With r2SCAN, we obtain for an In atom (neighbours O at 2.08, 2.10, 2.13, 2.23 and 2.25 Å; nearest metal Ga at 3.21 Å; 2.32 Å from the defect) at an O vacancy (charge +1; the missing O was bonded to 3 In; nearest metals In at 1.8 Å, In at 2.3 Å, In at 2.4 Å, Ga at 2.9 Å and Ga at 3.5 Å) in amorphous InGaZnO4 quenched at 3 K/ps (remark: a learned potential made the glass; it may ionize in a larger cell; this form is never the stable one in HSE06) an integrated s spin density within the atom's PAW sphere of 0.010 electrons, a p spin population ρp inside the atom's PAW sphere of 0.004 electrons and a d-projected spin population within the atomic PAW sphere of 0.004 electrons.